Calculated properties

At the r²SCAN level, α-titanium (-2.4% biaxial strain in the (10-10) plane) shows an electronic DOS in a window of about ±0.2 eV centered on the Fermi energy of 0.996 states/eV per atom, a mean carrier speed at the Fermi energy of 3.050 10⁵ m/s, a strain-induced change in total energy of 13.20 meV/atom and an average in-plane normal stress (+ tensile, − compressive) of -4.773 GPa.

According to r²SCAN, NbV₃Fe₄Sb₄ in P4̄3m has an average volume per atom of 16 A^3/atom.

According to GLLB-SC, ZrPtGe in F4̄3m has a directionally averaged hole effective mass (harmonic mean) of 0.355 m₀.

At the SevenNet-0 (machine-learned potential) level, GdRbO₂ in R3̄m shows a lowest ω_opt(Γ) (< 0 if imaginary) of -81.46 cm-1.